Calculated properties

Compound	Space group	Method	Mean As-site bond distance (CN = 2) [Å]
H₂TeAsF₅	P2₁	r²SCAN+D3(BJ)	1.514
C₈H₁₈As₂O₄	C2/m	r²SCAN+D3(BJ)	1.740